Calculated properties

Formula & Symmetry & System & Method & Remark & Result \\
\hline
dissociation of adsorbed CH$_3$NH into adsorbed CH$_3$ and NH on the (110) surface of tetragonal MoSi$_2$, Mo/Si-terminated & - & - & RPBE//rev-vdW-DF2 & - & transition-state energy relative to the adsorbed reactant 1.69 eV \\
Zn$_2$SnO$_4$ (P$_{4122}$) doped to 1.5×10²¹ cm⁻³ with Mo on the Sn sublattice (12.5% of sites) & - & periodically repeated neutral dopants, lattice constants fixed at the undoped r2SCAN values, no SOC & HSE06 on r2SCAN geometries & not checked against measurements & Mo contribution to the conduction band minimum 1.1 %; E$_c$(minority spin) − E$_c$(majority spin) 0.016 eV \\
hydroxylated monoclinic ZrO$_2$($\bar{1}$11) surface (4.5 bridging OH/nm²) & - & Si atom (bonded to 4 Cl, and to 2 O of the surface) of intact adsorbed SiCl4, 0.75 nm⁻² coverage & HSE06 ΔSCF on r2SCAN+rVV10 geometries & its lab check passed, but had no case like this; partly dissociated, with a bond stretched by over 18%; a bond of the surface opens & E$_B$(Si 2p3/2) (adsorbate-free surface E$_{vac}$ = 0, calibrated to one experimental line) 107.88 eV \\
a-GaZnO (Ga:Zn = 5:1) & - & Ga atom (bonded to 4 O at 1.81 to 1.85 Å) (the 2nd highest in coupling of 3 such), pristine, quenched model 6 & HSE06 on r2SCAN geometries & such values missed their lab check; a learned potential made the glass & ⁷¹Ga quadrupole coupling constant (C_Q) -7.7 MHz \\
a-InGaO (In:Ga = 1:2) & - & O atom (bonded to 1 In and 2 Ga; 3.61 Å from the defect) at interstitial H (charge -1; as H on metal; nearest metals In at 1.9 Å, In at 2.0 Å, Ga at 3.2 Å, Ga at 3.2 Å and In at 3.5 Å) & r²SCAN & not checked against measurements; a learned potential made the glass; usually not the lowest form at this charge; includes a lasting rearrangement of the glass; without the cell's charged background, about 0.2 eV higher per unit of positive charge; with the core hole its sign may differ & initial-state O 1s binding energy relative to the average for oxygen in the defect-free film 0.27 eV; ΔE$_B$(O 1s, initial state) with respect to the same site in the defect-free cell 0.08 eV \\
beta-Ga$_2$O$_3$ & C2/m, No. 12 & Re$_{Ga}$ center, Ga site type: 4 × O at mean 1.84 Å, spin polarization 0 μB at q = +4 and 1 μB at q = +3, metastable minimum used for q = +3 & HISS & one vibration describes it poorly; such barriers missed their lab check, and real ones can be far lower & electron capture barrier from Marcus theory (initial charge state +4) 0.87 eV \\
GaN & - & Fe$_{i}$ center, q = +3, S = 5/2, n$_{def}$ = 1×10²⁰ cm⁻³, without phonon–carrier scattering, orientational average & PBEsol (partly with r2SCAN force constants) + T-matrix and Boltzmann transport & the same calculation in r2SCAN missed its lab check on dopants that give free carriers; the defect's scattering is probably a little low; leaves out scattering by the defect's spin or reorientation & κ$_{ph}$ at 300 K for a 20 nm phonon-boundary scattering length 13.2 W/m-K; κ$_{ph}$ at 300 K for a 100 nm phonon-boundary scattering length 25.1 W/m-K; κ$_{ph}$ at 300 K for a 1000 nm phonon-boundary scattering length 47.1 W/m-K \\
Si(100)-(2×1), with one H on each dimer atom, after adsorbing 2.5 HF per nm² & - & 1.18 nm² cell & r2SCAN+rVV10 & a rebuilt layer, which a real surface needn't reach & mean Bader charge of lifted surface Si bonded to 3 F from the added atoms, before modification 0.68 e; mean Bader charge after the modification, lifted surface Si bonded to 3 F of the added atoms 2.09 e; pre-modification mean bond distance of intact back bonds to Si for lifted surface Si coordinated by 3 added F 2.408 Å; average length of the intact Si–Si back bonds after surface modification, for a lifted surface Si bonded to 3 added F 2.326 Å \\